DFT results

Calculations on La$_3$GaO in Pm$\bar{3}$m, No. 221 with hybrid DFT (HSE06) yield a lowest optical phonon at the zone centre (negative if imaginary) of 76.16 cm⁻¹.
With rVV10, we obtain for Bi$_4$P$_2$S$_3$ in P$\bar{3}$m1, No. 164 (with the lattice vectors of Bi$_4$As$_2$S$_3$) a lowest optical phonon at the zone centre (negative if imaginary) of -54.35 cm⁻¹.
Calculations on MgCu$_2$WO$_6$ in R3, No. 146 with DFT (PBEsol) yield a lowest optical phonon at the zone centre (negative if imaginary) of 95.84 cm⁻¹.
Calculations on BaMn$_2$NAs in I4mm, No. 107 with DFT (PBEsol) yield a lowest optical phonon at the zone centre (negative if imaginary) of 87.25 cm⁻¹.